{"formula": "Mg4Rh2Ag3", "sg": "P-3m1", "case": "(10-10)-oriented surface, 11.5 Å thick film", "xc": "r2SCAN", "workfunction [eV]": 4.01}
{"formula": "Zr2TiCN2", "sg": "P3m1", "case": "Sn substituting for Zr (next to 3 C and 3 N), 1 in 8", "xc": "PBEsol", "density of states within about 0.4 eV of the Fermi energy [states/eV per atom]": 0.327}
{"formula": "Pt3Pd2Zn4", "sg": "P-3m1", "case": "(11-20)-oriented surface, 6.4 Å thick film", "xc": "r2SCAN", "average nearest-neighbor distance ⟨d_NN⟩ [Å]": 2.556, "slab thickness d between the centres of the outermost atoms [Å]": 4.501, "shortest interatomic distance d_min [Å]": 2.518}
{"formula": "In3Ga3P2Sb4", "sg": "Cm", "case": "Cd(In) center (site 1 of 3), sublattice concentration 1/9", "xc": "LDA", "remark": "doubtful: it includes the strain energy of another functional's geometry", "substitution energy E_sub [eV]": 0.38}
{"formula": "CaRhBi", "sg": "Pnma", "case": "(100)-oriented surface, 7.3 Å thick film", "xc": "r2SCAN+SOC", "density of states within about 0.2 eV of the Fermi energy [states/eV per atom]": 0.479}
{"formula": "Mg2NiCu", "sg": "Fm-3m", "case": "(110) surface, 6.5 Å film", "xc": "r2SCAN+rVV10", "workfunction [eV]": 4.16}
{"formula": "La3Se2S", "sg": "P-3m1", "xc": "vdW-DF3-opt1", "density of states within about 0.4 eV of the Fermi energy [states/eV per atom]": 0.629}
{"formula": "BaMg2P2O8", "sg": "P-3", "xc": "SevenNet-0 (machine-learned potential)", "remark": "without LO-TO splitting", "top zone-centre optical mode [cm-1]": 1136}
{"formula": "B8C4SeS3", "sg": "C2", "xc": "RPA@r2SCAN", "E_mix (ref. B2CS and B2CSe, both I-42d) [meV atom⁻¹]": 11.95}
{"formula": "Ca2WO5", "sg": "C2", "xc": "HSEsol", "calculated band gap [eV]": 5.13}
{"formula": "Rh2In3", "sg": "P-3m1", "case": "(0001) surface, 10.9 Å film", "xc": "LDA", "density of states within about 0.2 eV of the Fermi energy [states/eV per atom]": 0.555}
{"formula": "SrCu3Ge2", "sg": "C2/m", "case": "(110)-oriented surface, 3.9 Å thick film", "xc": "PBEsol", "surface energy γ [J/m^2]": 1.16}